ScTiN₂ [R-3m], spin-orbit: if heavy; r2SCAN; r2SCAN resistivity of a square wire of width 8 nm at 300 K, including any spin-orbit correction: 28.8 μΩ-cm
Ca7Sb3O2 [Cmmm]; r2SCAN; hyperbolic window width ΔE: 0.00 eV; chroma C*: 5; CIELAB lightness: 60; CIELAB red–green component: -2; CIE 1976 colour parameter b*: -4; minimum ħω_p over polarizations: 1.14 eV